Computed values

DFT-PBE predicts that PtNi₃Si₄ [Pm] (-1.5% uniaxial deformation along [010]) has a d_max from Pt to its first coordination shell of 2.799 Å and an average transverse strain of 0.631 %.
DFT-PBE predicts that Pt₂SiGe [Pmc2₁] (+1% equibiaxial strain in (001)) has a d_max from Pt to its first coordination shell of 3.019 Å and a lattice strain perpendicular to the (001) planes of -0.962 %.
DFT-PBE predicts that Fe2PtPdNi8 [Pm] (-1.5% uniaxial strain along [001]) has a d_max from Pt to its first coordination shell of 2.697 Å and an average transverse strain of 0.547 %.
DFT-PBEsol predicts that PtNi₃SiGe₃ [Pm] (-2.4% equibiaxial strain in (001)) has a d_max from Pt to its first coordination shell of 2.836 Å and a lattice strain perpendicular to the (001) planes of 2.974 %.
DFT-PBEsol predicts that Pt₂GaBi [Pmmn] (-3% equibiaxial strain in (001)) has a d_max from Pt to its first coordination shell of 2.973 Å and a lattice strain perpendicular to the (001) planes of 5.176 %.
DFT-PBE predicts that Fe₂Pt₃Ni₃ [C2/m] (+2% equibiaxial strain in (001)) has a d_max from Pt to its first coordination shell of 2.811 Å and a lattice strain perpendicular to the (001) planes of -1.526 %.
DFT-PBE gives TiPt₃Si₄ [Pm] (at p = 4.5 GPa) a d_max from Pt to its first coordination shell of 3.025 Å and a volume change of -2.719 %.
DFT-PBE gives PtNiGe₂ [Pmc2₁] (-0.5% uniaxial deformation along [100]) a d_max from Pt to its first coordination shell of 2.927 Å and an average transverse strain of 0.163 %.
DFT-PBEsol gives CoPt₂NiSi₄ [Pm] (+2% uniaxial deformation along [001]) a d_max from Pt to its first coordination shell of 2.841 Å and an average transverse strain of -0.628 %.
DFT (LDA) gives Pt₃PdGeSi₃ [Pm] (+2% uniaxial deformation along [100]) a d_max from Pt to its first coordination shell of 3.007 Å and an average transverse strain of -0.703 %.
DFT-PBEsol predicts that PtPdSi2 [Pmn21] (+1% uniaxial strain along [100]) has a d_max from Pt to its first coordination shell of 2.892 Å and an average transverse strain of -0.385 %.
DFT-PBE gives Pt₄GeSi₃ [Pm] (+0.5% uniaxial deformation along [010]) a d_max from Pt to its first coordination shell of 3.036 Å and an average transverse strain of -0.188 %.
DFT-PBE predicts that Fe3Co2Pt [P2/m] (-0.75% biaxial strain in the (001) plane) has a d_max from Pt to its first coordination shell of 2.679 Å and a lattice strain perpendicular to the (001) planes of 0.637 %.
r2SCAN+D3(BJ) gives Pt₄Se₇Te [Cm] (-0.8% equibiaxial strain in (001)) a d_max from Pt to its first coordination shell of 2.643 Å and a lattice strain perpendicular to the (001) planes of 0.497 %.
DFT (LDA) predicts that RuPtNi₂Ge₄ [Pm] (+1.5% equibiaxial strain in (010)) has a d_max from Pt to its first coordination shell of 2.955 Å and a lattice strain perpendicular to the (010) planes of -2.133 %.
DFT-r2SCAN predicts that PtCu5 [Cmmm] has a d_max from Pt to its first coordination shell of 2.607 Å.
DFT-PBE gives PdPtGe [Pm] (-1.6% biaxial strain in the (010) plane) a d_max from Pt to its first coordination shell of 3.004 Å and a lattice strain perpendicular to the (010) planes of 2.835 %.
DFT-PBEsol gives PtCu₄ [Immm] (+0.8% equibiaxial strain in (001)) a d_max from Pt to its first coordination shell of 2.685 Å and a lattice strain perpendicular to the (001) planes of -0.761 %.
DFT-PBE gives IrPtO₄ [Pmmm] (-1.5% equibiaxial strain in (001)) a d_max from Pt to its first coordination shell of 2.018 Å and a lattice strain perpendicular to the (001) planes of 0.873 %.
DFT-PBEsol gives Fe₃PtNi₈ [Pmmm] a d_max from Pt to its first coordination shell of 2.574 Å.
DFT (LDA) gives LiPt₄Au₂Cd [Pmmm] a d_max from Pt to its first coordination shell of 2.854 Å.
DFT-PBEsol gives MnFePtNi [Pmmm] (-0.8% equibiaxial strain in (001)) a d_max from Pt to its first coordination shell of 2.596 Å and a lattice strain perpendicular to the (001) planes of 0.787 %.
DFT-PBEsol predicts that PtCu₃Al₈ [C222] (+1.5% equibiaxial strain in (001)) has a d_max from Pt to its first coordination shell of 2.612 Å and a lattice strain perpendicular to the (001) planes of -1.527 %.
DFT-r2SCAN gives FeB-type YPt [Pnma] (-2.4% uniaxial deformation along [001]) a d_max from Pt to its first coordination shell of 3.012 Å and an average transverse strain of 0.939 %.